Calculated properties

With transition-state theory on HSE06-D3(BJ) on r2SCAN+rVV10 geometries, we obtain for one Cl2 molecule on free-standing nanoporous graphene (one C6 ring removed, 6 pore-edge C atoms replaced by O) (remark: not checked against measurements; rough, by a factor of ten or more; no tunnelling) a log10(k/s⁻¹) for crossing the permeation barrier, per pore, from the gas at 1 bar and 25 °C of -3.2 and a log10(k/s⁻¹) for crossing the permeation barrier, per pore, from the gas at 1 bar and 400 °C of 1.4.